First-principles data

rev-vdW-DF2 run on hydroxylated m-HfO2(001) surface at a bridging OH coverage of 7.6 nm⁻², band of the O-H stretch of OH bonded to two Hf (one mode per cell) at the reacting site before the step O-H* + O-MoO2Cl* → (O)2MoO2* + HCl (earlier: MoO2Cl2 binds at O-H and loses Cl as HCl), supercell cross-section 1.1 nm² (remark: such values missed their lab check in r2SCAN+rVV10) finished: harmonic vibrational wavenumber ν̃ = 3709 1/cm
DD-PBE0 on HSE06 geometries run on quartz (SiO2) (space group P3_221, #154), defect pair of zirconium at the silicon position and hafnium at the silicon position, charge -1, spin 1/2, about C1 symmetry, nucleus: O with 1 Hf at 1.92 Å and 1 Zr at 1.98 Å, 1.98 Å from the atom with the most spin (remark: a lower, rearranged state exists) finished: isotropic hyperfine interaction with the oxygen-17 nucleus = -3.78 MHz, axial component of the ¹⁷O hyperfine tensor, (A∥ − A_iso)/2 = -10.6 MHz, net spin within the atom's Voronoi cell = 0.083 electrons